Calculated properties

Y3Ag3Pb2Si (No. 189) was studied in DFT (PBE), where its calculated band gap equals 0.00 eV.
A freestanding sheet of Janus PtSSe (No. 156) (2 monolayers) was studied in r²SCAN+rVV10 (remark: doubtful), where its electron affinity equals 4.39 eV.
Within DFT (PBEsol), a neutral Te vacancy (next to 1 Cd and 3 Hg) in CdHg2Te3 (No. 156) (24-site supercell) is found to have an average outward relaxation of the first-neighbor shell around the defect of -0.659 Å and a displacement d_max of the most displaced host atom of 3.859 Å.
A freestanding sheet of ordered Mg0.5Zn0.5Br2 (No. 10) (1L) was studied in PBE+D4, where its electron affinity equals 3.58 eV.
Within MACE-MPA-0 (machine-learned potential), PbSn4Se5 (No. 139) is found to have a C44 of 10.09 GPa, a Poisson's ratio (Hill) of 0.314, a longitudinal wave velocity of the polycrystalline aggregate of 3.389 km/s, a transverse sound velocity vt of the polycrystalline aggregate of 1.764 km/s and a Debye characteristic temperature from elastic data of 193.2 K.
Within DFT (PBEsol), a neutral O vacancy (4-fold site) in ScLaBiFeO6 (No. 146) (30-site supercell) (remark: not the ground state) is found to have a net μ_spin per cell of 13 μB and a highest spin moment of any atom of 3.526 μB.
The (110) surface plane of gray tin (elemental tin) (H-terminated 11.6 Å slab) was studied in DFT (PBEsol), where its electron affinity equals 4.10 eV.
ordered GaSe0.75S0.25 (No. 8) was studied in GLLB-SC, where its CBM effective mass equals 0.18 m_e.
Within MACE-MPA-0+D3(BJ) (machine-learned potential), a neutral Si vacancy (site 1 of 5) in SnSi5C6 (P3m1) (48-atom cell, from the pure elements) is found to have a defect formation energy of 5.96 eV.
Within DFT (PBEsol), a neutral Si vacancy (next to 1 C) in GeSiCSn (No. 156) (supercell size: 32 atoms, reference: pure elements) (remark: doubtful) is found to have a defect formation energy of 2.68 eV.
The (10-10) surface plane of hcp elemental lead (d_slab = 14.9 Å) was studied in r2SCAN meta-GGA, where its electron work function equals 3.77 eV. Experiment gives Pb (phase not stated) a work function of 4.25 eV (measured in UHV).
The (110) surface plane of full-Heusler CrCo2Si (d_slab = 3.9 Å) was studied in DFT (PBEsol), where its surface formation energy equals 2.44 J m⁻².